DFT results

α-Al2O3 (R-3c, #167), substitutional N impurity at the O site neighboring a substitutional N impurity at the O site, charge 0, C1 symmetry, local vibrational mode: the only one, shared by the defect's N and N
functional: r²SCAN
remark: its lab check passed, but had no case like this; may lie within the host's longitudinal optical band
isotope shift of the harmonic wavenumber (¹⁵N in place of ¹⁴N at both of the defect's N): -16.7 cm-1

monoclinic HfO2 (P21/c), S on O's site next to interstitial H, charge +1, at a 3-fold site of O, C1 symmetry, local vibrational mode: the highest of 2, mainly a stretch of O-H
functional: r²SCAN
isotope shift of the harmonic wavenumber (D in place of the defect's H): -971.9 cm-1
harmonic H/D wavenumber ratio (D in place of the defect's H): 1.376
isotope shift of the harmonic wavenumber (¹⁸O in place of ¹⁶O at an O 0.97 Å from the defect's H): -10.9 cm-1

α-quartz SiO2, substitutional F impurity at the O site neighboring a vacant Si site, charge -3, C1 symmetry, local vibrational mode: the only one found about its light atoms, mainly a stretch of Si-F, in a phonon gap
functional: r²SCAN
remark: its lab check passed, but had no case like this; further local modes may be missing
isotope shift of the harmonic wavenumber (³⁰Si in place of ²⁸Si at a Si 1.57 Å from the defect's F): -13.9 cm-1

diamond cubic Si, substitutional N impurity neighboring an interstitial N atom, charge 0, C2 symmetry, local vibrational mode: the 2nd highest of 4, shared by the defect's N and N
functional: r²SCAN
isotope shift of the harmonic wavenumber (¹⁵N in place of ¹⁴N at both of the defect's N): -20.1 cm-1
isotope shift of the harmonic wavenumber (³⁰Si in place of ²⁸Si at a Si 1.77 Å from the defect's N): -3.6 cm-1

4H-SiC, substitutional B impurity at the C site neighboring an interstitial O atom, 4H polytype, charge -1, Cs symmetry, local vibrational mode: the 2nd highest of 2
functional: r²SCAN
remark: may lie within the host's longitudinal optical band
isotope shift of the harmonic wavenumber (¹⁰B in place of ¹¹B at the defect's B): 24.3 cm-1
isotope shift of the harmonic wavenumber (¹⁸O in place of ¹⁶O at the defect's O): -7.1 cm-1

wurtzite AlN, vacant Al site neighboring an interstitial H atom, charge 0, Cs symmetry, local vibrational mode: the 3rd highest of 3, a bend or wag of H across its bond to N
functional: r²SCAN
remark: the ground state's spin is unsure
isotope shift of the harmonic wavenumber (¹⁵N in place of ¹⁴N at an N 1.03 Å from the defect's H): -3.3 cm-1

β-Si3N4 (P63/m), C on Si's site next to P on Si's site, charge +1, Cs symmetry, local vibrational mode: the 3rd highest of 5
functional: r²SCAN
isotope shift of the harmonic wavenumber (¹³C in place of ¹²C at the defect's C): -26.8 cm-1